[r²SCAN] Sc2ZrTaOs4(111) (#123): E_surf = 3.0 J m⁻²
[rev-vdW-DF2] chalcostibite CuSbS2 (#62): theoretical smallest direct gap = 0.54 eV; vs measured: smallest direct gap = 1.6 eV (300 K, optical absorption)
[r2SCAN+rVV10] CdMn3Te4 (#215): density ρ = 5.14 g/cc, formation energy ΔE_cp relative to the most competing phases = 25 meV atom⁻¹, cohesive energy = 3.25 eV/atom
[r²SCAN] Sc8Zr7N6 (#166): volume = 17 Å^3/atom
[PBEsol] Ag9Au17Bi (#44): bulk modulus B_0 = 147 GPa
[HSE06] AgAuInGaO4 (#51): enthalpy of formation = -1.1 eV/atom
[r2SCAN+U] Ni10Mn3O16 (#12): enthalpy of formation = -1.4 eV/atom
[r²SCAN] Li3Ti3Mo4Si4N16 (P2/m): elastic shear modulus = 86 GPa, Young modulus = 208 GPa
[vdW-DF3-opt2] GeW18S35 (#156): enthalpy of formation = -0.8 eV/atom
[HSE06] BeF2 (C2/m): theoretical smallest direct gap = 10.36 eV
[r2SCAN+U] Li2MnSiO4 (Pmn21): density ρ = 3.19 g/cc, formation energy ΔE_cp relative to the most competing phases = -29 meV atom⁻¹
[DD-RSH-CAM with spin-orbit coupling] Ba2LuHfHO5 (#28): offset of the lowest direct gap above the band gap calculated with DD-RSH-CAM = 0.00 eV